Calculated properties

When the reaction SiH4* → SiH3* + H* on Si-terminated tetragonal MoSi2(112) precovered with 7.3 O per nm² (1.24 nm² cell) is calculated with optB88-vdW//rev-vdW-DF2 (remark: the same calculation in rev-vdW-DF2 missed its lab check on clean surfaces' barriers; the layer has a lower arrangement that the search missed; the surface itself rearranges; counts from the reactant's rearranged layer; may include a further rebuilding of the surface; it binds differently on the clean surface), the E$_{TS}$(covered) − E$_{TS}$(clean), both relative to the gas phase is 0.06 eV.
We ran r²SCAN on HSE06 geometries on B in an interstitial position (B$_{i}$) in low quartz (silica) (charge +2, spin 1/2, about C1 symmetry, nucleus: Si with 4 O at 1.56 to 1.71 Å and 1 B at 2.33 Å, 2.33 Å from the atom with the most spin) (remark: this charge is never the stable one) and found that its Voronoi spin population of the atom is 0.005 electrons.
When the Al vacancy on the Al/Rh-terminated (211) surface of CsCl-type RhAl (bulk-terminated surface) is calculated with DFT-PBEsol (remark: the same calculation in r2SCAN missed its lab check on pure metals' adatoms; this ideal face wouldn't be stable in equilibrium), the migration barrier along [01$\bar{1}$] is 1.64 eV, the diffusion activation energy parallel to [01$\bar{1}$], including the defect formation energy, for the stoichiometric crystal at 300 °C is 2.92 eV, the diffusion barrier E$_m$ perpendicular to [01$\bar{1}$] is 2.90 eV and the E$_f$ + E$_m$, diffusion ⊥ [01$\bar{1}$], stoichiometric, 300 °C is 4.19 eV.
We ran PBE0-D3(BJ)//ωB97X-D3(BJ) on the electron-induced dipolar dissociation of gaseous AsO$_2$Cl into O⁻ and AsOCl⁺ (remark: not checked against measurements) and found that its thermodynamic threshold (T = 0 K) is 11.97 eV.
We ran HSE06 on r²SCAN+rVV10 geometries on polar orthorhombic (Pca21) Hf0.5Zr0.5O2 with La on 6.25% of the cation sites and compensating vacancies on 1.56% of the O sites ((001) film at 0% biaxial strain, one quasi-random Hf15Zr15La2O63 cell, uniform polarization reversal through the tetragonal structure) (remark: not checked against measurements; the tetragonal structure is distorted) and found that its energy barrier to polarisation reversal, ΔE$_b$ is 51.1 meV per formula unit.
When rutile TiO$_2$ with 4 Ti replaced by Ta, plus 1 Ti vacancy, per 12 formula units (space group P1, lowest-energy configuration sampled, fully relaxed at zero pressure, a ≤ b in the parent rutile frame) is calculated with DFT-PBEsol (remark: not checked against measurements; the rutile cell can't hold a distortion that may lower it; functionals disagree on whether it's polar; the cell is polar, so this may be a frozen ferroelectric's response; undoped rutile TiO2 comes out much too soft; includes local shifts around the defects), the P$_{ion}$ (formal charges) is 4.3 μC/cm².
We ran transition-state theory on r²SCAN+rVV10 on the reaction Zr-O + H2 → Zr-H + H-O of one molecule with one Zr-O bond in a-ZrO$_2$ (one site chosen for a low-lying TS, d(Zr–O) = 2.01 Å, ∠Zr–O–Zr = 150°, 7 O on the attacked Zr, 2 Zr on the leaving O) (remark: not checked against measurements; a learned potential made the glass; other bonds change too; may be several orders of magnitude too high; the search is unsure in glasses with a metal; the attacked bond doesn't fully break; no tunnelling or back reaction) and found that its decadic logarithm of the rate coefficient in s⁻¹ for a molecule in the site neighbouring the bond at 25 °C is 2.5 and its log10 of the number of reactions per bond per second at 25 °C when equilibrated with the gas at 1 bar is -9.1.
We ran DFT-r2SCAN on an O atom (bonded to 1 In and 2 Ga; 2.88 Å from the defect) at an O vacancy (charge 0; the missing O was bonded to 2 In, 1 Ga and 1 Zn; nearest metals Ga at 1.5 Å, Zn at 2.2 Å, In at 2.3 Å, In at 2.8 Å and Ga at 3.3 Å) in a-InGaZnO$_4$ model prepared by cooling at 270 K/ps (remark: not checked against measurements; a learned potential made the glass; with the core hole its sign may differ) and found that its initial-state contribution to the O 1s binding energy shift from the average over O atoms in the defect-free film is 0.28 eV and its O 1s BE shift (initial state only, same atom, defective minus pristine) is -0.26 eV.
When the reaction Ru(dmbd)(CO)3 → Ru(CO)3* + dmbd* (Ru(dmbd)(CO)3 = tricarbonyl(2,3-dimethylbutadiene)ruthenium) at a full inhibitor layer of acetylacetone (enol) (bound by Hacac → C5H7O2* + ½ H2; 3.4 per nm²), less one molecule per cell, on clean TiN(100) (supercell area 1.78 nm², p$_{gas}$ = 10 Pa) is calculated with transition-state theory on optB88-vdW//r²SCAN+rVV10 (remark: not checked against measurements; from a constrained structure, not a true saddle; its electronic state is in doubt; the final products' energy is unknown; with estimated vibrations), the log₁₀ of the net reaction rate per surface site (s⁻¹) at 150 °C, side reactions ignored is -29.5, the log₁₀ of the net reaction rate per surface site (s⁻¹) at 250 °C, side reactions ignored is -24.5 and the log₁₀ of the net reaction rate per surface site (s⁻¹) at 350 °C, side reactions ignored is -21.1.
When the isolated neutral Cu–Ag diatomic system (lowest-lying state found, unrestricted orbitals) is calculated with scalar-relativistic r²SCAN, the expectation value of S² at a separation of 0.3 Å is 1.00, the expectation value of S² at a separation of 0.35 Å is 2.01, the expectation value of S² at a separation of 0.4 Å is 2.02, the expectation value of S² at a separation of 0.45 Å is 2.12, the expectation value of S² at a separation of 0.5 Å is 0.00 and the expectation value of S² at a separation of 0.6 Å is 0.00.
We ran RPBE//rev-vdW-DF2 on MoH2(cyclo[CCHCHCHCH])Cp adsorbed on Si-terminated Mo5Si3(110) (remark: the same calculation in rev-vdW-DF2 missed its lab check) and found that its formation energy with Mo(s), CH$_4$(g) and H$_2$(g) as reference states is 13.11 eV.
We ran r²SCAN+rVV10 on monoclinic (P21/c) ZrO2 with Ba on 3.12% of the cation sites and compensating vacancies on 1.56% of the O sites (clamped to the polar phase's (001) plane at -3% biaxial strain, in its own lowest orientation, one quasi-random Zr31BaO63 cell) and found that its Q$_{Bader}$(Ba), mean is 1.52 e, its Q$_{Bader}$(Zr), mean is 2.67 e and its Q$_{Bader}$(O), mean is -1.34 e.
When Ru(Me-amd)2 adsorbed on Ru(10-15) (Me-amd: N,N'-dimethylacetamidinate) is calculated with rev-vdW-DF2, the q$_{ads}$ (Bader) is -0.68 e, the ΔΦ upon adsorption (1 adsorbate per 1.69 nm²) is -1.26 eV and the highest adsorbate normal-mode frequency (harmonic approximation) is 3065 cm-1.
We ran PBE0-D3(BJ)//ωB97X-D3(BJ) on the gas-phase dissociation Ge(vinyl)2 → Ge(vinyl) + C2H3 (remark: not checked against measurements) and found that its dissociation energy at 0 K is 3.15 eV.
We ran transition-state theory on HSE06-D3(BJ)//r²SCAN+rVV10 on the reaction [C5H7O2]* + HfCp2Me2 → Me* + [C5H7O2]Hf(C5H5)2Me* (HfCp2Me2 = bis(cyclopentadienyl)dimethylhafnium) at a full inhibitor layer of acetylacetone (enol) (bound by Hacac + OH* → C5H7O2* + H2O; 3.3 per nm²), less one molecule per cell, on a-HfO$_2$ (6.7 OH/nm²) (supercell area 1.19 nm², p$_{gas}$ = 10 Pa) (remark: not checked against measurements; a product has no bond to the surface, and might desorb; an unconfirmed saddle; one patch of a glass that a learned potential made; the product can fall back, so it assumes a further step that takes 1 s; with estimated vibrations) and found that its log₁₀ of the net reaction rate per surface site (s⁻¹) at 150 °C, side reactions ignored is -14.5, its log₁₀ of the net reaction rate per surface site (s⁻¹) at 250 °C, side reactions ignored is -14.7 and its log₁₀ of the net reaction rate per surface site (s⁻¹) at 350 °C, side reactions ignored is -14.9.
We ran RPBE//r²SCAN+rVV10 on the etch step (*Si)2(*SiH)SiH + F2(g) → (*Si)(*SiH)SiHF + *SiF (F2 breaking the Si-Si back bond) on H-terminated Si(100)-(2×1), one H per dimer atom (1.18 nm² supercell) (remark: not checked against measurements) and found that its ΔE from the separated reactants to the product is -5.99 eV and its minimum ΔE$_{rxn}$ over the sites sampled (separated reactants → product) is -6.03 eV.